DFT results

- ordered Mg0.5Hg0.5O (R-3m, no. 166): HSE06 (remark: doubtful: two programs disagree under PBEsol) shortest bond length from Hg to its first coordination sphere 1.981 Å, d_max from Hg to its first coordination shell 1.981 Å
- ordered Cu2HgSi0.5Ge0.5S4 (Pm, no. 6): HSE06 shortest bond length from Hg to its first coordination sphere 2.543 Å, d_max from Hg to its first coordination shell 2.591 Å